Simulation summary

amorphous Si3N4 with 4.3 NH2 and 4.3 NH per nm², reaction Mo(CO)6 → MoC6O6(NH2)* (in which the surface's Si-N bond parts, with what it took from the surface in brackets) at a full inhibitor layer of acetic acid (bound by AcOH + NH2* → C2H3O2* + NH3; 4.3 per nm²), less one molecule per cell,, 1.16 nm² cell, gas at 10 Pa / transition-state theory on ωB97M-V//r²SCAN+rVV10 (remark: not checked against measurements; its edge-sharing tetrahedra may be unusually reactive; one patch of a glass that a learned potential made; the slab has a lower form; with estimated vibrations) / base-10 logarithm of the unimolecular rate constant from the adsorbed state in s⁻¹ at 250 °C: -5.0
amorphous Al2O3 with 7.2 OH per nm², reaction O-H* + AlMe2(OiPr) → O-AlMe(OiPr)* + CH4 (AlMe2(OiPr) = isopropoxodimethylaluminium) at a full inhibitor layer of (dimethylamino)trimethylsilane (bound by SiMe3(NMe2) + H* → SiC3H9* + C2H7N; 2.7 per nm²), 1.11 nm² cell, gas at 10 Pa / transition-state theory on HSE06-D3(BJ)//r²SCAN+rVV10 (remark: not checked against measurements; one patch of a glass that a learned potential made; the slab has a lower form; with estimated vibrations) / base-10 logarithm of the unimolecular rate constant from the adsorbed state in s⁻¹ at 250 °C: 0.3
bare Ru(0001), reaction AlMe3 → AlMe2* + Me* (AlMe3 = trimethylaluminium) at a full inhibitor layer of acetic acid (bound by AcOH → C2H3O2* + ½ H2; 7.6 per nm²), 1.57 nm² cell, gas at 10 Pa / transition-state theory on rev-vdW-DF2//r²SCAN+rVV10 (remark: not checked against measurements; from a constrained structure, not a true saddle; the inhibitors move aside, over an unknown barrier; with estimated vibrations) / base-10 logarithm of the unimolecular rate constant from the adsorbed state in s⁻¹ at 250 °C: -20.5
OH-terminated amorphous HfO2 (6.7 OH nm⁻²), reaction [C2H2N3]* + Hf(NMe2)4 → NMe2* + [C2H2N3]Hf(NMe2)3* (Hf(NMe2)4 = tetrakis(dimethylamido)hafnium) at a full inhibitor layer of 1,2,4-triazole (bound by triazole + OH* → C2H2N3* + H2O; 4.2 per nm²), cell footprint 1.19 nm², gas pressure set to 10 Pa / transition-state theory on rev-vdW-DF2//r²SCAN+rVV10 (remark: not checked against measurements; an unconfirmed saddle; one patch of a glass that a learned potential made; with estimated vibrations) / base-10 logarithm of the unimolecular rate constant from the adsorbed state in s⁻¹ at 250 °C: 0.5
OH-terminated amorphous SiO2 (4.1 OH nm⁻²), reaction O-H* + HfCp2Cl2 → O-Hf(C5H5)Cl2* + CpH (HfCp2Cl2 = dichlorobis(cyclopentadienyl)hafnium) at a full inhibitor layer of bis(dimethylamino)dimethylsilane (bound by SiMe2(NMe2)2 + H* → SiC4H12N* + C2H7N; 2.1 per nm²), cell footprint 1.45 nm², gas pressure set to 10 Pa / transition-state theory on HSE06-D3(BJ)//r²SCAN+rVV10 (remark: not checked against measurements; one patch of a glass that a learned potential made; the slab has a lower form; with estimated vibrations) / base-10 logarithm of the unimolecular rate constant from the adsorbed state in s⁻¹ at 250 °C: -13.7
bare Pt(111), reaction Ru(tmm)(CO)3 → Ru(tmm)(CO)2* + CO* (Ru(tmm)(CO)3 = tricarbonyl(trimethylenemethane)ruthenium), 1.07 nm² cell, gas at 10 Pa / transition-state theory on optB88-vdW//r²SCAN+rVV10 (remark: r2SCAN+rVV10 missed its lab check on sticking probabilities; its electronic state is in doubt; the adsorbed molecule has a nearly broken bond) / base-10 logarithm of the unimolecular rate constant from the adsorbed state in s⁻¹ at 250 °C: 10.5
Ge(100)-(2×1), with one H on each dimer atom, reaction Ge-H* + SiH2Cl2 → Ge-SiH2Cl* + HCl, 1.28 nm² cell, gas at 10 Pa / transition-state theory on ωB97M-V//r²SCAN+rVV10 (remark: r2SCAN+rVV10 missed its lab check on sticking probabilities; with estimated vibrations) / base-10 logarithm of the unimolecular rate constant from the adsorbed state in s⁻¹ at 250 °C: -6.1
hydrogen-terminated silicon (110) surface with one H atom on each topmost Si, reaction Si-H* + SiHCl3 → Si-SiCl3* + H2, cell footprint 1.25 nm², gas pressure set to 10 Pa / transition-state theory on rev-vdW-DF2//r²SCAN+rVV10 (remark: this method missed its lab check on sticking probabilities; with estimated vibrations) / base-10 logarithm of the unimolecular rate constant from the adsorbed state in s⁻¹ at 250 °C: -11.6
bare Mo(110), reaction aniline → C6H6N* + H* (by C-H scission), 1.12 nm² cell, gas at 10 Pa / transition-state theory on optB88-vdW//r²SCAN+rVV10 (remark: r2SCAN+rVV10 missed its lab check on sticking probabilities; with estimated vibrations) / base-10 logarithm of the unimolecular rate constant from the adsorbed state in s⁻¹ at 250 °C: 6.0
bare tungsten(110), reaction Hf(NEtMe)4 → Hf(NEtMe)3* + NEtMe* (Hf(NEtMe)4 = tetrakis(ethylmethylamido)hafnium) at a full inhibitor layer of acetylacetone (enol) (bound by Hacac → C5H7O2* + ½ H2; 2.7 per nm²), cell footprint 1.48 nm², gas pressure set to 10 Pa / transition-state theory on optB88-vdW//r²SCAN+rVV10 (remark: not checked against measurements; from a constrained structure, not a true saddle; with estimated vibrations) / base-10 logarithm of the unimolecular rate constant from the adsorbed state in s⁻¹ at 250 °C: -50.9
bare copper(111), reaction [C4H9S]* + RuCp2 → C5H5* + [C4H9S]Ru(C5H5) (RuCp2 = bis(cyclopentadienyl)ruthenium) at a full inhibitor layer of butanethiol (bound by BuSH → C4H9S* + ½ H2; 6.1 per nm²), cell footprint 1.48 nm², gas pressure set to 10 Pa / transition-state theory on optB88-vdW//r²SCAN+rVV10 (remark: not checked against measurements; a surface atom is drawn up, over an unknown barrier; an inhibitor lifts off the surface, over an unknown barrier; from a constrained structure, not a true saddle; its electronic state is in doubt; with estimated vibrations) / base-10 logarithm of the unimolecular rate constant from the adsorbed state in s⁻¹ at 250 °C: -33.8
Cu2O(100) with 5.6 bridging OH/nm² (model of native copper oxide), reaction CoCp2 → Co(C5H5)* + C5H5* (CoCp2 = bis(cyclopentadienyl)cobalt), cell footprint 1.43 nm², gas pressure set to 10 Pa / transition-state theory on HSE06-D3(BJ)//r²SCAN+rVV10 (remark: r2SCAN+rVV10 missed its lab check on sticking probabilities; a higher saddle may lie on the way; a lower path may exist; a spin crossing wasn't calculated; its electronic state is in doubt; with estimated vibrations) / base-10 logarithm of the unimolecular rate constant from the adsorbed state in s⁻¹ at 250 °C: -2.2
OH-terminated amorphous Ta2O5 (4.7 OH nm⁻²), reaction O-H* + MoCl5 → O-MoCl4* + HCl at a full inhibitor layer of aniline (bound by aniline + OH* → C6H6N* + H2O; 3.9 per nm²), less one molecule per cell,, cell footprint 1.27 nm², gas pressure set to 10 Pa / transition-state theory on rev-vdW-DF2//r²SCAN+rVV10 (remark: not checked against measurements; one patch of a glass that a learned potential made; the adsorbed precursor is ionized, so this holds only at about one per cell; the slab has a lower form; with estimated vibrations) / base-10 logarithm of the unimolecular rate constant from the adsorbed state in s⁻¹ at 400 °C: 6.2
a-MoO3 surface (4.1 OH nm⁻²) representing the native oxide of molybdenum, reaction O-H* + RuO4 → O* and (RuO4·H)*, cell footprint 1.46 nm², gas pressure set to 10 Pa / transition-state theory on HSE06-D3(BJ)//r²SCAN+rVV10 (remark: r2SCAN+rVV10 missed its lab check on sticking probabilities; a lower path may exist; one patch of a glass that a learned potential made; with estimated vibrations) / base-10 logarithm of the unimolecular rate constant from the adsorbed state in s⁻¹ at 250 °C: 2.7
bare cobalt(0001), reaction [C5H7O2]* + CoCp2 → C5H5* + [C5H7O2]Co(C5H5)* (CoCp2 = bis(cyclopentadienyl)cobalt) at a full inhibitor layer of acetylacetone (enol) (bound by Hacac → C5H7O2* + ½ H2; 2.7 per nm²), cell footprint 1.47 nm², gas pressure set to 10 Pa / transition-state theory on rev-vdW-DF2//r²SCAN+rVV10 (remark: not checked against measurements; a structure isn't fully relaxed; from a constrained structure, not a true saddle; with estimated vibrations) / base-10 logarithm of the unimolecular rate constant from the adsorbed state in s⁻¹ at 250 °C: -24.2
amorphous Si2N2O with 1.7 NH2, 3.4 OH and 3.4 NH per nm², reaction O-H* + Ru(EtCp)2 → O-Ru(EtCp)* + EtCpH (Ru(EtCp)2 = bis(ethylcyclopentadienyl)ruthenium), 1.18 nm² cell, gas at 10 Pa / transition-state theory on rev-vdW-DF2//r²SCAN+rVV10 (remark: this method missed its lab check on sticking probabilities; its edge-sharing tetrahedra may be unusually reactive; one patch of a glass that a learned potential made; the slab has a lower form) / base-10 logarithm of the unimolecular rate constant from the adsorbed state in s⁻¹ at 250 °C: -6.5